Simulation summary

| crystal | space group | case | method | remark | result |
|---|---|---|---|---|---|
| CaPd3V4O12 | Im-3 | Ta substituting for V, 1 in 8 | WC | doubtful: it includes the strain energy of another functional's geometry | substitution energy -1.5 eV |
| Al2 Ca3 P4 | C2/c, No. 15 | Se dopant on a P site (Se(P)) (6-fold site), 1 in 16 | HSE06 | - | calculated widest gap near the Fermi level 1.873 eV; calculated gap between filled and empty levels 0.000 eV |
| Hg1 Ir2 Mo1 | P4/mmm, No. 123 | - | LDA | - | volume 15 Å³ per atom |
| Pd9 Ta2 Te1 | P4/mmm, No. 123 | neutral interstitial O (O(i)), 24-atom cell, from the pure elements | r2SCAN | - | formation energy -1.0 eV |
| Ge4 S3 Sn1 Te2 (11-20) surface | R3m, No. 160 | 6.0 Å film | HSE06 | - | calculated smallest direct gap 0.945 eV |
| SrCuBi | P63/mmc | - | HSE06 | - | calculated smallest direct gap 0.192 eV |
| LaInOSe2 | Aem2 | (110) surface, 10.6 Å film | HSE06 | - | electron affinity 3.4 eV |
| N7 Nb4 Ta3 | Amm2, No. 38 | C dopant on a N site (C(N)) (site 1 of 7), 7.14% C | r2SCAN | - | density of states within about 0.4 eV of the Fermi level 0.210 states/eV per atom |